Simulation summary

DFT-r2SCAN predicts that NiAs-type IrSn (space group P63/mmc) (remark: without LO-TO splitting) has a top optical phonon of 172 cm⁻¹.
DFT-r2SCAN predicts that MnAgZnIn (space group P4mm) (remark: without LO-TO splitting) has a top optical phonon of 194 cm⁻¹.